DFT results

Formula & Case & Method & Remark & Saddle-point energy with respect to the gaseous reactant [eV] \\
\hline
O2_ads → 2 O_ads on Rh(211) (preadsorbed Cp, 1.7 nm⁻²) & lateral cell area: 1.78 nm² & rev-vdW-DF2 & this method missed its lab check on clean surfaces' barriers; the search may have missed a lower arrangement of the layer; any barrier to entering the layer is left out & -2.19 \\
elementary step Mo(N(CH3)2)4(ads) → Mo(N(CH3)2)3(ads) + N(CH3)2(ads) on an Mo(110) surface precovered by 11.4 Si per nm² & lateral cell area: 1.75 nm² & rev-vdW-DF2 & this method missed its lab check on clean surfaces' barriers; the surface itself rearranges; DFT didn't follow the whole path & -1.20 \\
the reaction Al(CH3CH(CH2)CH3)3* → Al(CH3CH(CH2)CH3)2* + CH3CH(CH2)CH3* on Al-terminated θ-CuAl2(001) precovered with 1.6 acac per nm² & 1.83 nm² cell, acac: acetylacetonate & rev-vdW-DF2 & this method missed its lab check on clean surfaces' barriers; any barrier to entering the layer is left out; only an estimate, as no saddle converged & -0.59 \\
reaction Ir(EtCp)(chd)* → Ir(cyclo[C(CH2CH2)CHCHCHCH])(chd)* + H* on Ir(100) & chd: 1,3-cyclohexadiene & optB88-vdW//rev-vdW-DF2 & the same calculation in rev-vdW-DF2 missed its lab check & -0.90 \\
surface reaction Si3H8(ads) → SiH3SiHSiH3(ads) + H(ads) on Co/Si-terminated CoSi(100) initially covered with CO at 3.4 per nm² & lateral cell area: 1.17 nm² & optB88-vdW//rev-vdW-DF2 & the same calculation in rev-vdW-DF2 missed its lab check on clean surfaces' barriers; the barrier may be too low, as DFT didn't follow the whole path & -2.10 \\
reaction Ru(cymene)(tmm)* → Ru(cymene)* + tmm* on Ru(0001) precovered with 5.0 H per nm² & 1.59 nm² cell, cymene: p-cymene, tmm: trimethylenemethane & r²SCAN+rVV10//rev-vdW-DF2 & the same calculation in rev-vdW-DF2 missed its lab check on clean surfaces' barriers; the search may have missed a lower arrangement of the layer; any barrier to entering the layer is left out; DFT didn't follow the whole path & -1.08 \\
step SiH4* → SiH3* + H* on Cp-precovered NiSi(111) (Ni/Si termination, 1.9 Cp nm⁻²) & lateral cell area: 1.54 nm² & optB88-vdW//rev-vdW-DF2 & the same calculation in rev-vdW-DF2 missed its lab check on clean surfaces' barriers; the surface itself rearranges; any barrier to entering the layer is left out & -0.22 \\
reaction Ru(chd)(CO)3* → Ru(CO)3* + chd* on Al-terminated RuAl(100) precovered with 22.3 Ru per nm² & 1.61 nm² cell, chd: 1,3-cyclohexadiene & r²SCAN+rVV10//rev-vdW-DF2 & the same calculation in rev-vdW-DF2 missed its lab check on clean surfaces' barriers; the barrier may be too high, as the path starts above the reactants' lowest state; may include the slab's own magnetism; the program warned about an electronic state; the search may have missed a lower arrangement of the layer & -5.09 \\